Q: What does HSE06 give for orthorhombic TlLa2AgS4 (space group Cmcm, orthorhombic)?
A: The computed direct gap E_g^dir is 2.36 eV, the computed band gap in the presence of spin-orbit coupling is 2.00 eV and the computed lowest direct bandgap including spin-orbit interaction is 2.34 eV.

Task: estimate the r²SCAN result for rhombohedral PdAl4Si (space group R-3m, rhombohedral).
Answer: computed energy band gap 0.00 eV

Q: What does r²SCAN give for B2 nickel beryllide?
A: The incompressibility is 199 GPa.

Q: What does r²SCAN give for tetragonal Sc4Co3Ru (space group P4/mmm, tetragonal)?
A: The cell volume per atom is 15.8 Å3/atom.

Task: estimate the r²SCAN result for La4Y4Sc (space group I4/mmm).
Answer: cell volume per atom 34.5 Å3/atom

Measurements on CaC2O4·H2O (P21/c) find a density of 2.22 g/cm³ (whewellite, X-ray density).
Task: estimate the r2SCAN+rVV10 result for whewellite (CaC2O4·H2O).
Answer: energy above hull (E_hull) 36 meV atom⁻¹, cohesive energy per atom 5.39 eV per atom and ρ_calc 2.28 g cm⁻³

Task: estimate the r²SCAN result for monoclinic ZrMnAu6 (space group C2/m, monoclinic).
Answer: shear modulus G 35.8 GPa, elastic modulus 99.5 GPa, Poisson's ratio ν 0.39, ρ_calc 15.6 g cm⁻³, hydrostatic bulk modulus 147 GPa and A_U 1.2

Task: estimate the r²SCAN result for hexagonal MnNiAs (space group P-62m, hexagonal).
Answer: ρλ product along the least favorable axis 41.9 ×10⁻¹⁶ Ω m²

Task: estimate the r²SCAN result for tetragonal Ca2Pd4InSb3 (space group P-4m2, tetragonal).
Answer: computed band gap in the presence of spin-orbit coupling 0.00 eV

Q: What does r²SCAN give for trigonal bismuth trifluoride?
A: The ab-plane hole mass is 6.8 m0 and the effective hole mass along the crystallographic c axis is 3.1 m0.

Task: estimate the r2SCAN+U+rVV10 result for monoclinic Mn4SiO4(TeO3)Br2 (space group P21/m, monoclinic).
Answer: m_e* (3° from [100]) 7.6 m0, electron m* (∥ b) 12 m0 and electron effective mass at 3° from c* 28 m0

Q: What does r2SCAN+U shifted to the HSE06 gap give for W2O2(PO4)(P2O7) (space group P-1)?
A: The n(589 nm) at 22° from c is 1.86, the refractive index at 589 nm for light polarized at 17° to a is 1.89 and the refractive index n at 30° from [010] (λ = 589 nm) is 2.04.

Task: estimate the r²SCAN result for orthorhombic CrNiRhIr (space group Pmm2, orthorhombic) (remark: metallic, and in good metals electrons carry most of the heat).
Answer: B/G ratio 1.72, longitudinal speed of sound 5.58 km s⁻¹, shear wave velocity 3.20 km s⁻¹, mean acoustic wave velocity 3.55 km s⁻¹, Debye temperature T_D 451 K and κ_ph,min 1.2 W/mK

Q: What does HSE06 give for monoclinic K2Dy2PaS6 (space group C2/m, monoclinic) (remark: 4f levels left out)?
A: The computed direct gap E_g^dir is 1.95 eV.

Task: estimate the r²SCAN result for Ba6RhAu2S (space group R3).
Answer: plasma energy 1.66 eV, RMS Fermi velocity 2.44 ×10⁵ m/s, product of electrical resistivity ρ and carrier mean free path λ 46.3 ×10⁻¹⁶ Ω m², ω_p,min 1.54 eV, maximum Drude plasma frequency 1.87 eV and ρλ along the most favorable axis 39.7 ×10⁻¹⁶ Ω m²

Task: estimate the HSE06 result for tetragonal ZnPt(CN)4 (zinc tetracyanoplatinate) (space group P42/mcm, tetragonal).
Answer: computed energy band gap 5.52 eV

Task: estimate the r²SCAN result for RhCuAg (space group P4/nmm).
Answer: interband imaginary permittivity ε″ at 0.5 eV 133, interband imaginary permittivity ε″ at 0.75 eV 83, interband imaginary permittivity ε″ at 1 eV 62, interband imaginary permittivity ε″ at 1.25 eV 46, interband imaginary permittivity ε″ at 1.5 eV 30 and interband imaginary permittivity ε″ at 2 eV 20

Task: estimate the r2SCAN+U+rVV10 result for triclinic CsHg2MnCl8 (space group P-1, triclinic).
Answer: Mn-site μ_spin magnitude (incl. SOC) 3.75 μ_B

Q: What does r²SCAN give for La3AgGa3 (space group C2/m)?
A: The Ga 4s orbital occupancy per atom is 1.2, the E_F-referenced center of mass of the occupied Ga 4s partial DOS is -6.03 eV, the Ga 4p orbital occupancy per atom is 2.3 and the E_F-referenced center of mass of the occupied Ga 4p partial DOS is -1.59 eV.

Task: estimate the r²SCAN result for tetragonal BaCo2GeP (space group I4mm, tetragonal).
Answer: average volume of barium atoms by Bader partitioning 25.3 Å^3, average volume of cobalt atoms by Bader partitioning 12.8 Å^3, average volume of germanium atoms by Bader partitioning 22.0 Å^3 and average volume of phosphorus atoms by Bader partitioning 19.9 Å^3

Q: What does r²SCAN give for tetragonal CaCu4Ag8 (space group I4/mmm, tetragonal)?
A: The interband imaginary permittivity ε″ at 0.5 eV is 70, the interband imaginary permittivity ε″ at 0.75 eV is 49, the interband imaginary permittivity ε″ at 1 eV is 30, the interband imaginary permittivity ε″ at 1.25 eV is 18, the interband imaginary permittivity ε″ at 1.5 eV is 8.8 and the interband imaginary permittivity ε″ at 2 eV is 4.5.

Task: estimate the r²SCAN result for monoclinic ZrTi2Ni2Pd2As4 (space group Pm, monoclinic).
Answer: ρλ product along the least favorable axis 149 ×10⁻¹⁶ Ω m²

Task: estimate the r²SCAN result for hexagonal ScGa3 (space group P63/mmc, hexagonal).
Answer: ρλ product along the least favorable axis 20.3 ×10⁻¹⁶ Ω m²

Task: estimate the r²SCAN result for orthorhombic CuAuAl (space group Ama2, orthorhombic).
Answer: color coordinate L* 80, a* (CIELAB colour) 7, yellowness (b*) 3 and chroma (C*_ab) 8

Task: estimate the r²SCAN result for AuZn2Sn4 (space group R-3m).
Answer: ρλ product along the least favorable axis 21.0 ×10⁻¹⁶ Ω m²

Q: What does r²SCAN give for BaMg2AgAu4 (space group R-3m)?
A: The computed band gap in the presence of spin-orbit coupling is 0.00 eV.

Q: What does r²SCAN give for monoclinic Ca2Si5N8 (space group P21, monoclinic)?
A: The VB1–VB2 splitting is 0.00 eV.

Task: estimate the r2SCAN+rVV10 result for monoclinic AgSe4 (space group P21/c, monoclinic).
Answer: VLT (10 nm film) 42 %, bandwidth of hyperbolic dispersion 0.00 eV and ⟨ε_2^inter⟩ (800–2500 nm) 25

Q: What does r²SCAN give for orthorhombic Ca5Pt (space group Pnma, orthorhombic)?
A: The Pt 5d orbital occupancy per atom is 9.5 and the E_F-referenced center of mass of the occupied Pt 5d partial DOS is -3.18 eV.

Q: What does r2SCAN shifted to the HSE06 gap give for Na2CdPd2O6 (space group C2/m)?
A: The static refractive index n(0) is 2.40, the ε_∞ is 5.75, the index of refraction at 589 nm is 2.61, the birefringence in the long-wavelength limit is 0.350, the birefringence at 589 nm is 0.466 and the direct absorption onset at α = 1 μm⁻¹ is 2.74 eV.

Q: What does r2SCAN+U give for CuMn7(PO4)12 (space group P1)?
A: The O 2p orbital occupancy per atom is 4.9 and the E_F-referenced center of mass of the occupied O 2p partial DOS is -2.98 eV.

Task: estimate the r²SCAN result for orthorhombic KNpO3 (space group Pnma, orthorhombic).
Answer: hole effective density of states (Nv) at 300 K 9.6e+20 cm^-3, spacing between the uppermost valence band and the next one of like spin 0.00 eV and absolute energy difference between the majority- and minority-spin VBMs 1.58 eV